Calculated properties

Task: estimate the r2SCAN on HSE06 geometries result for a tungsten-on-silicon substitution in 4H-SiC (4H polytype, charge -1, spin 3/2, on the hexagonal site of Si, about C3v symmetry, nucleus: C with 3 Si at 1.84 to 1.85 Å and 1 W at 2.09 Å, 2.09 Å from the atom with the most spin) (remark: in a test radical the isotropic part was over 25% off the all-electron value).
Answer: ¹³C isotropic hyperfine parameter a<sub>iso</sub> -4.46 MHz and anisotropic ¹³C HFC A<sub>aniso</sub> (A∥ = A<sub>iso</sub> + 2A_aniso) 0.57 MHz